We ran DFT-LDA on MoNiB2 (Pnma, No. 62) (remark: doubtful: it includes the strain energy of another functional's geometry) and found that its enthalpy of formation is -0.45 eV atom⁻¹.
We ran DFT-LDA on Al2In4N4SbP (Cm, No. 8) and found that its N(E) within ~0.4 eV of EF is 0.067 states/eV per atom.
We ran PET-MAD-S 1.6 (machine-learned potential) on Bi substituting for As in cubic BAs (F-43m) (1 in 27) and found that its ΔE_sub is 2.51 eV.
When a (100) slab of Cd3Hg2S4Se (I-4m2, No. 119) (8.3 Å film) is calculated with HISS, the calculated band gap is 2.12 eV.
When a (100) slab of HfZrAs2S2 (Imm2, No. 44) (7.1 Å film) is calculated with HSE06 hybrid DFT (remark: doubtful: it includes the strain energy of another functional's geometry), the surface energy γ is 1.37 J/m2.
We ran r2SCAN meta-GGA on the (11-20) surface of Mn2ZnC (R3m) (5.6 Å film) and found that its N(E) within ~0.2 eV of EF is 0.420 states/eV per atom, its spin polarisation in the vicinity of the Fermi level is 0.72 % and its largest single-site spin moment (m_max) is 3.213 Bohr magnetons.
We ran HISS on a (10-10) thin film of Mo2GaC (about 8 Å thick) and found that its vacuum work function is 4.21 eV.
We ran DFT (PBEsol) on a S-on-O substitution (S(O)) (site 3 of 3) in Gd2Ge2O7 (C2/m, No. 12) (1 in 21) and found that its net magnetic moment of the simulation cell (spin only) is 42 Bohr magnetons and its largest single-site spin moment (m_max) is 6.862 Bohr magnetons.